DFT results

Task: estimate the PBEsol+SOC result for a neutral vacancy on the Pt sublattice in beta-platinum dioxide (24-atom supercell) (remark: doubtful: the moment doesn't fit the electron count, so bands are partly filled on this k-mesh).
Answer: net spin moment of the cell 2.413 μB, largest spin moment on one atom 0.189 μB and largest orbital moment on one atom, in size 0.049 μB